Calculated properties

DFT-r2SCAN predicts that rock-salt YO has an energy of formation of -2.99 eV/atom.
DFT-r2SCAN gives RbMgScF6 in No. 216 an energy of formation of -3.87 eV/atom.
r2SCAN+rVV10 gives Th2PtSnGe2 in No. 44 an energy of formation of -0.81 eV/atom.
DFT-r2SCAN predicts that YRhCu4 in No. 216 has an energy of formation of -0.26 eV/atom.
In the lab, SnF2 (monoclinic, C2/c) shows a formation enthalpy of -649 kJ/mol. DFT-r2SCAN gives SnF2 in Fm-3m an energy of formation of -2.26 eV/atom.
DFT-r2SCAN gives Hf4NS in No. 187 an energy of formation of -1.15 eV/atom.
optB86b-vdW gives AgGaP2S6 in No. 5 an energy of formation of -0.33 eV/atom.
HSE06+D3 predicts that BiBr2Cl in No. 12 has an energy of formation of -0.86 eV/atom.
DFT-PBE gives Ba3Mo4Ir2P6 in No. 139 an energy of formation of -0.74 eV/atom.
DFT-r2SCAN gives Li2ZnS2 in No. 160 an energy of formation of -1.28 eV/atom.
r2SCAN+rVV10 predicts that zircon ScVO4 has an energy of formation of -3.18 eV/atom.
vdW-DF3-opt2 gives LaBi3O4I4 in No. 38 an energy of formation of -1.53 eV/atom.